First-principles data

We ran r²SCAN+rVV10 shifted to the HSE06 gap on Rb2UOS3 (space group Immm) and found that its RI (long-wavelength limit) is 2.38, its ion-clamped dielectric constant is 5.66, its 589 nm refractive index is 2.78, its long-wavelength birefringence is 0.436, its birefringence (λ = 589 nm) is 0.958 and its energy at which direct absorption first reaches 1 per micrometre is 1.70 eV.
We ran r2SCAN meta-GGA on Tb2Rh3Si5 (space group C2/c) and found that its formation energy from the elements is -1.04 eV per atom.
When Tl2HgGe2Cl6 (space group P-1) is calculated with r²SCAN+rVV10, the zz component of the Tl electric-field-gradient tensor in its principal axis system is -7.30 ×10²¹ V/m², the EFG asymmetry parameter η at the Tl site is 0.85, the zz component of the Ge electric-field-gradient tensor in its principal axis system is -8.78 ×10²¹ V/m², the EFG asymmetry parameter η at the Ge site is 0.20, the Ge quadrupolar coupling magnitude is 41.6 MHz and the highest nuclear quadrupole resonance frequency of germanium is 6.92 MHz.
We ran r²SCAN+U on CuNiTeO6 (space group P4_2nm) and found that its Cu 3d partial density of states at the Fermi level per eV per Cu atom is 0.073, its Ni 3d partial density of states at the Fermi level per eV per Ni atom is 0.15, its Te 5s partial density of states at the Fermi level per eV per Te atom is 0.002, its Te 5p partial density of states at the Fermi level per eV per Te atom is 0.007 and its O 2p partial density of states at the Fermi level per eV per O atom is 0.059.
We ran r²SCAN+rVV10 on Y4Se3S2 (space group C2/m) and found that its unscreened Drude plasma energy is 3.43 eV, its minimum unscreened plasma energy over polarizations is 2.96 eV, its lowest-energy plasmon is 1.75 eV, its transparency window width above the plasmon energy is 1.43 eV, its solar-weighted absorptance of an optically thick sample is 59 % and its visible light transmission (VLT) through a 10 nm film is 90 %.
We ran r²SCAN+rVV10 on NaSr2BiS4 (sodium strontium bismuth sulfide) (space group Imma) and found that its 6s orbital population per Bi atom (occupied states) is 2.0, its mean energy of the filled bismuth 6s states measured from the valence band edge is -9.75 eV, its 6p orbital population per Bi atom (occupied states) is 2.1, its 3p orbital population per S atom (occupied states) is 5.2 and its mean energy of the filled sulfur 3p states measured from the valence band edge is -1.42 eV.
We ran r2SCAN meta-GGA on Ag2PtF6 (silver platinum fluoride) (space group P4_2/mnm) and found that its calculated VBM–CBM gap is 1.94 eV.
When Li2YAcTe4 (lithium yttrium actinium telluride) (space group P2/m) is calculated with r²SCAN with spin–orbit coupling, the valence-band spin splitting is 0.00 meV, the valence-band spin-splitting coefficient α is 0.00 eV Å, the CB spin splitting is 0.00 meV and the conduction-band spin-splitting coefficient α is 0.00 eV Å.